1. GaN, Ga-site Rh, net spin 2 μB at charge 0 and 3 μB at charge -1: HISS (remark: such values missed their lab check) reorganisation energy λ for q = 0, starting at the q = -1 equilibrium geometry 0.71 eV, Huang–Rhys factor on the q = 0 potential energy surface, starting from the q = -1 structure 13, effective phonon frequency ħΩ for charge state 0 in the 0/-1 configuration coordinate diagram 49 meV, reorganisation energy λ for q = -1, starting at the q = 0 equilibrium geometry 0.74 eV, Huang–Rhys factor on the q = -1 potential energy surface, starting from the q = 0 structure 14, effective phonon frequency ħΩ for charge state -1 in the 0/-1 configuration coordinate diagram 47 meV
2. bare TiN(100), F atom (bonded to Ti of the surface; one of 2 alike) of reacted XeF2 (split into Xe (on Ti) and 2 × F (on Ti)), coverage 0.86 per nm²: r2SCAN ΔSCF on r2SCAN+rVV10 geometries (remark: its lab check passed, but had no case like this; other products may be lower) F 1s BE (vs. EF, one-point calibration to experiment) 684.02 eV